C<sub>14</sub>H<sub>4</sub>S<sub>12</sub> in #2 was studied in r2SCAN+rVV10 (remark: doubtful: it includes the strain energy of another functional's geometry), where its energy of formation equals 0.24 eV per atom.

LaYP<sub>2</sub> in #166 was studied in r²SCAN, where its density of states within about 0.2 eV of the Fermi level equals 0.055 states/eV per atom.

Within OFR2, Sr<sub>3</sub>Cu<sub>2</sub>Zn<sub>2</sub>As<sub>4</sub> in #164 is found to have a density of states within about 0.4 eV of the Fermi level of 0.065 states/eV per atom.

KZr<sub>2</sub>PbO<sub>6</sub> in #15 was studied in GGA-PBEsol, where its energy of formation equals -2.50 eV per atom.

Sc<sub>2</sub>Ti<sub>2</sub>O<sub>7</sub> in #227 was studied in HSE06, where its volume equals 10.7 Å³ per atom.

Within GGA-PBEsol, Pt<sub>9</sub>AuSn<sub>2</sub> in #123 is found to have a bulk modulus of 237 GPa.

Fe3B2 in P4/mbm (at 3 GPa) was studied in r²SCAN, where its net moment equals 1.35 μB per atom.

Within GGA-PBEsol, Hg<sub>2</sub>BeSTe<sub>2</sub> in #119 is found to have a volume of 27.1 Å³ per atom.